DFT results

HSE06 ΔSCF on r2SCAN geometries gives the H_i–Ag_Cd complex in cadmium(II) telluride (charge 0, atom: Ag with 1 H at 2.06 Å and 3 Te at 2.72 Å, part of the defect) (remark: such values missed their lab check, which had only other elements) an Ag 3d binding energy minus that of silver substituting for cadmium in charge state -1 of 0.79 eV.